Calculated properties

Q: What does DFT (r2SCAN) give for tetragonal LaRhAs (space group I4₁md, #109) (+3% uniaxial deformation along [110])?
A: The density of states within about 0.2 eV of the Fermi level is 0.542 states/eV per atom, the energy relative to the unstrained cell is 5.306 meV/atom and the uniaxial stress, positive in tension is 2.552 GPa.

Task: estimate the EAM (force field) result for tetragonal FeNi₂ (space group I4/mmm, #139) (+2.4% equibiaxial strain in (001), other strain components zero).
Answer: energy relative to the unstrained cell 19.10 meV/atom and mean in-plane stress, positive in tension 11.24 GPa

Task: estimate the SCAN result for hexagonal AlBNAs (space group P-6m2, #187) (+1% biaxial strain parallel to (0001)).
Answer: hole mass (harmonic mean over directions) 1.010 m_e

Q: What does PBE+D3(BJ) give for rhombohedral CuInNF (space group R3m, #160)?
A: The volume is 13 Å³ per atom.